Simulation summary

Formula; Symmetry; Case; Functional; Remark; Result
gaseous MoF3; -; name: molybdenum trifluoride; ωB97M-V//ωB97X-D3(BJ); "not checked against measurements; a ground state's spin is unsure"; "electron affinity (adiabatic) 1.19 eV; vertical electron detachment energy of the anion 2.21 eV"
clean cubic TaN(100) in a distorted geometry; -; "surface Ta atom (bonded to 5 N, and to C of the adsorbate; 0.5 Å below the adsorbate-free surface's top heavy atom) beside reacted CF4 (split into CF2 (on Ta) and 2 × F (on Ta)), surface coverage 0.65 nm⁻²"; r2SCAN ΔSCF on r2SCAN+rVV10 geometries; "its lab check passed, but had no case like this; the thin slab distorts; the surface is metastable, as it has a lower form; the slab is probably too thin, so it may be 0.4 eV off; other products may be lower"; "Ta 4f7/2 CLS relative to the substrate component -0.57 eV; initial-state contribution to the Ta 4f7/2 core-level shift relative to the substrate peak -0.77 eV; final-state contribution to the Ta 4f7/2 core-level shift relative to the substrate peak 0.20 eV"
CH3CH/Ru(0001); -; -; rev-vdW-DF2; -; "nearest surface Ru distance from adsorbate C 2.08 Å; nearest surface Ru distance from adsorbate H 1.75 Å; maximum C-H bond length within the adsorbate 1.26 Å; r(C–C) within the adsorbate 1.52 Å"
β-Si3N4(0001) with 6.0 OH and 6.0 NH per nm²; -; "reaction [C4H12NSi]* + Ru(tmm)(CO)3 → [C4H12NSi]Ru(tmm)(CO)2* + CO (Ru(tmm)(CO)3 = tricarbonyl(trimethylenemethane)ruthenium) at a full inhibitor layer of bis(dimethylamino)dimethylsilane (bound by SiMe2(NMe2)2 + H* → SiC4H12N* + C2H7N; 2.0 per nm²), 1.50 nm² cell, gas at 10 Pa"; transition-state theory on ωB97M-V//r2SCAN+rVV10; "not checked against measurements; an unconfirmed saddle; the slab has a lower form; with estimated vibrations"; "Arrhenius activation energy at 250 °C, relative to the adsorbed state 1.78 eV; common logarithm of the forward reaction rate coefficient (per second, from the adsorbed state) at 250 °C -4.3; lg(k_rev/s⁻¹), T = 250 °C 3.6; log10 γ (γ = reaction probability per collision) at 250 °C -18.9"
diamond cubic silicon; Fd-3m; Co at a substitutional site (Co_Si), spin magnetic moments of 2 and 3 μB in charge states -1 and -2, respectively; DFT-r2SCAN; one charge would lose its carrier to a band; "mass-weighted structural difference ΔQ = (Σ m_i ΔR_i²)^½ between charge states -1 and -2 1.50 amu^½ Å; peak atomic displacement for the -1/-2 charge-state pair 0.09 Å"
junction of (110)-oriented bcc tungsten with (0001)-oriented C40-phase NbSi2; -; stacking from bottom to top, 11:4 coincidence cell, strain ≤ 2.1%, close-packed rows rotated by 11° from one crystal to the next; LAK + Landauer transport; "the same calculation in r2SCAN missed its lab check on sharp joins of pure metals; an idealized interface"; "AR 3.06 fΩ m²; mean reflection coefficient for electrons arriving from the bottom W layer 72.4 %; average reflection probability of electrons arriving from the overlying NbSi2 44.5 %; Landauer–Büttiker conductance per unit area 0.1910 ×10¹⁵ S/m²"
amorphous InGaZnO4 (cooled at 3 K/ps); -; Zn atom (bonded to 4 O at 1.90 to 1.97 Å), defect-free, quenched sample 2; DFT-r2SCAN; "such values missed their lab check; a learned potential made the glass"; "⁶⁷Zn quadrupolar coupling constant C_Q -13.7 MHz; electric-field-gradient (EFG) asymmetry η 0.14"
B-doped wurtzite AlN with B on 16.7% of cation sites, filling adjacent (0001) planes one after another; -; variable-cell relaxation to zero stress, Al40B8N48 supercell; r2SCAN+rVV10; -; "average effective coordination number of Al 4.0; mean bond distance of Al to its bonded neighbours 1.882 Å; average effective coordination number of B 3.0; mean bond distance of B to its bonded neighbours 1.513 Å; average effective coordination number of N 3.3; mean bond distance of N to its bonded neighbours 1.769 Å"
Σ59 (7-13)[11-2] symmetric tilt grain boundary in fcc Cu; -; -; r2SCAN + Landauer transport; this method missed its lab check; "AR 0.151 fΩ m²; mean reflection coefficient for electrons 14.8 %; Landauer–Büttiker conductance per unit area 0.9786 ×10¹⁵ S/m²"
the gas-phase dissociative ionization e⁻ + MoO2ClBr → MoO2Br⁺ + Cl + 2 e⁻; -; -; r2SCAN-D4//ωB97X-D3(BJ); not checked against measurements; thermochemical threshold at 0 K 13.46 eV
loss of Cl⁺ from gas-phase AlCl2(NCO)⁺ leaving neutral AlCl(NCO); -; -; ωB97M-V//ωB97X-D3(BJ); not checked against measurements; reaction energy for dissociation at 0 K 7.10 eV
gas-phase reaction GaMe2(NHtBu) → GaMe2 + NHtBu; -; -; a collision-limit estimate on r2SCAN-D4//PBE0-D3(BJ); not checked against measurements; "log10 of the upper limit to the high-pressure-limit rate constant (s⁻¹) at 200 °C -17.5; log10 of the upper limit to the high-pressure-limit rate constant (s⁻¹) at 300 °C -10.9; log10 of the upper limit to the high-pressure-limit rate constant (s⁻¹) at 400 °C -6.3"
porous methylated silica glass (SiCOH) containing two CH3 groups per three Si (modeled by Si27C18O45H54); -; reaction Si-CH3 + HF → Si-F + CH4 of one molecule with one Si-CH3 bond, at one 1.84 Å Si–C linkage selected for a low-energy final state, target Si bonded to 3 O and 1 C, leaving C to 3 H and 1 Si, with Si–C–X angles of 109°, 111° and 113°; PBE0-D3(BJ) on r2SCAN+rVV10 geometries; "the same calculation in r2SCAN+rVV10 missed its lab check on reaction energies; the glass is a bond-switching model"; reaction energy (relative to the gas-phase molecule and pristine glass, by-product in the gas phase, negative if exothermic) -1.53 eV
loss of F⁻ from OF2 on gas-phase electron attachment to leave neutral OF; -; -; PBE0-D3(BJ)//ωB97X-D3(BJ); not checked against measurements; thermochemical threshold at 0 K -1.68 eV
the reaction Ru(EtCp)* + H* → Ru* + EtCpH* on Ru/Si-terminated CsCl-type RuSi(110); -; EtCpH: 1-ethylcyclopentadiene; RPBE//rev-vdW-DF2; this method puts whole depositions too far uphill; energy change of the surface reaction, each species adsorbed on its own 1.85 eV
[Co(C2O4)(H2O)4]⁺ dissolved in water; -; "octahedral, singlet, ligand bound by 2 carboxyl O; ligand, in any protonation state: oxalate"; B3LYP-D4/C-PCM with no outer waters; -; "Co–O coordination distance for the bound carboxyl group 1.867 Å; d_min(Co–OH2) 1.927 Å; longest Co–O(H2O) bond 1.947 Å"